{"formula": "ordered Hg0.5Zn0.5Se", "sg": "Pna21, #33", "case": "(100) surface plane, 7.2 Å thick", "xc": "HSE06", "ionization potential [eV]": 6.1}
{"formula": "La4GaSb", "sg": "C2/c, #15", "case": "neutral gallium monovacancy, 24-atom cell, μ_i = μ_i(pure element)", "xc": "r2SCAN", "formation energy [eV]": 2.3}
{"formula": "MgSc4AgZn2", "sg": "R-3m, #166", "case": "(11-20) surface plane, 4.8 Å thick", "xc": "r2SCAN+SOC", "remark": "doubtful: it includes the strain energy of another functional's geometry", "surface energy [J/m2]": 1.3}
{"formula": "HfRhAl", "sg": "Pnma", "case": "In substituting for Al, 1 in 8", "xc": "PBEsol", "substitution energy [eV]": 1.0}
{"formula": "W3RhB3", "sg": "Cmcm, #63", "case": "sulfur dopant on a boron site (next to 2 B), 1 in every 18 substituted", "xc": "LDA", "density of states within about 0.4 eV of the Fermi level [states/eV per atom]": 0.403}
{"formula": "CoNiAgSb4", "sg": "C2/m, #12", "xc": "PBEsol", "mean distance from Co to its 8 nearest neighbours [Å]": 2.663, "mean distance from Ni to its 8 nearest neighbours [Å]": 2.683}
{"formula": "Pb3Sn2S2Te3", "sg": "Cm", "case": "(010) surface, 4.4 Å film", "xc": "r2SCAN", "ionization potential [eV]": 4.8}
{"formula": "ordered ZnS0.25Se0.75", "sg": "P-4m2, #115", "case": "tellurium dopant on a selenium site (site 2 of 2), 1 in every 12 substituted", "xc": "RS-DDH", "calculated widest gap near the Fermi level [eV]": 2.509, "calculated gap between filled and empty levels [eV]": 2.509}
{"formula": "Hf2TiN3", "sg": "P21/m, #11", "case": "(100) surface plane, 5.4 Å thick", "xc": "r2SCAN", "density of states within about 0.2 eV of the Fermi level [states/eV per atom]": 0.334}
{"formula": "CdSn2S3", "sg": "Imm2, #44", "case": "neutral sulfur monovacancy (4-fold site), 30-atom cell, μ_i = μ_i(pure element)", "xc": "r2SCAN", "remark": "doubtful: it includes the strain energy of another functional's geometry", "formation energy [eV]": 2.3}
{"formula": "ordered HfTe0.75Se0.25", "sg": "C2, #5", "xc": "N12-SX", "calculated band gap [eV]": 0.0}
{"formula": "Pb2CdSe3", "sg": "P-3m1, #164", "case": "(10-10) surface plane, 3.6 Å thick", "xc": "HSE12", "calculated band gap [eV]": 1.4}
{"formula": "CuSe2Cl", "sg": "P21/c, #14", "xc": "PET-OMat-S+D3(BJ) (machine-learned potential)", "volume [Å³/atom]": 23}
{"formula": "HfAgZn", "sg": "P-62m, #189", "case": "(10-10) surface plane, 20.1 Å thick", "xc": "PBEsol", "density of states within about 0.2 eV of the Fermi level [states/eV per atom]": 0.675}
{"formula": "Sc2IrPt", "sg": "P4/mmm", "case": "(110) surface, 4.5 Å film", "xc": "HSE06", "remark": "doubtful", "density of states within about 0.2 eV of the Fermi level [states/eV per atom]": 0.534}
{"formula": "TiTaCo3Cu", "sg": "R3m, #160", "case": "zirconium dopant on a titanium site, 1 in every 4 substituted", "xc": "r2SCAN", "lattice constant a [Å]": 4.787, "lattice constant c [Å]": 11.39, "mean distance from the doped site to its 16 nearest neighbours [Å]": 2.849, "change in volume per atom [%]": 1.604}
{"formula": "BaPd2Sb2", "sg": "P4/nmm, #129", "case": "lead dopant on an antimony site (4-fold site), 1 in every 12 substituted", "xc": "r2SCAN", "density of states within about 0.4 eV of the Fermi level [states/eV per atom]": 0.501}
{"formula": "Sr2Pt4AlSi3", "sg": "P-4m2, #115", "case": "neutral platinum monovacancy (site 3 of 3), 30-atom cell, μ_i = μ_i(pure element)", "xc": "r2SCAN", "formation energy [eV]": 2.9}
{"formula": "zinc-blende BePo", "sg": "F-43m", "case": "(110) surface, 6.2 Å film", "xc": "TASK", "electron affinity [eV]": 3.2}
{"formula": "Na2HgBr4", "sg": "Cmmm", "case": "neutral Hg interstitial, 28-atom cell", "xc": "DD-r2SCANH", "remark": "doubtful", "calculated widest gap near the Fermi level [eV]": 2.209}
{"formula": "Ti2CoPd", "sg": "P4/mmm, #123", "case": "hafnium dopant on a titanium site, 1 in every 16 substituted", "xc": "r2SCAN", "remark": "doubtful", "density of states within about 0.4 eV of the Fermi level [states/eV per atom]": 0.892, "spin polarisation near the Fermi level [%]": 16.94, "net spin moment of the cell [μB]": 5.375, "largest spin moment on one atom [μB]": 1.319}
{"formula": "PtPdZn4", "case": "film with its surfaces parallel to the (100) planes, ~8 Å thick, indexed on the ordered crystal's axes, outermost Zn replaced by Mg", "xc": "HSE06", "work function [eV]": 3.1}
{"formula": "Co2PdNi", "sg": "P-6m2, #187", "case": "(11-20) surface plane, 3.8 Å thick", "xc": "r2SCAN", "density of states within about 0.2 eV of the Fermi level [states/eV per atom]": 0.907, "spin polarisation near the Fermi level [%]": -68.76, "largest spin moment on one atom [μB]": 2.197}
{"formula": "La2NiCuO6", "sg": "R-3, #148", "case": "(11-20) surface plane, 8.2 Å thick", "xc": "PBEsol", "density of states within about 0.2 eV of the Fermi level [states/eV per atom]": 0.408}
{"formula": "ZrIrNiAl", "sg": "F-43m, #216", "case": "(110) surface plane, 6.6 Å thick", "xc": "LDA", "remark": "doubtful: it includes the strain energy of another functional's geometry", "surface energy [J/m2]": 2.1}
{"formula": "Al2MoO6", "sg": "P42/mnm, #136", "xc": "PBEsol", "remark": "doubtful", "static dielectric constant": 24}
{"formula": "LaO", "case": "film with its surfaces parallel to the (110) planes, around 10 angstroms thick, outermost lanthanum swapped out for erbium", "xc": "r2SCAN", "magnetic moment [μB/atom]": 0.3}
{"formula": "Zr2AlFe7Au2", "sg": "Cmm2, #35", "case": "pair in the close arrangement", "xc": "EAM (force field)", "interaction energy of the pair (negative for attraction) [eV]": 0.024}
{"formula": "AgCuAl2Te4", "sg": "I-42m, #121", "xc": "HSE06", "calculated widest gap near the Fermi level [eV]": 1.450, "calculated gap between filled and empty levels [eV]": 1.450}
{"formula": "Pd6CuSn2", "sg": "P42/mnm, #136", "case": "nickel dopant on a palladium site (13-fold site), 1 in every 24 substituted", "xc": "HSE06", "remark": "doubtful: it includes the strain energy of another functional's geometry", "substitution energy [eV]": 1.0}
{"formula": "MnFeS3", "sg": "P21/m, #11", "case": "(010) surface plane, 8.1 Å thick", "xc": "HSEsol", "magnetic moment [μB/atom]": 1.0}
{"formula": "YScCu", "sg": "P31m, #157", "case": "neutral copper monovacancy (3-fold site), 27 atoms per supercell", "xc": "BEEF-vdW", "density of states within about 0.4 eV of the Fermi level [states/eV per atom]": 1.011}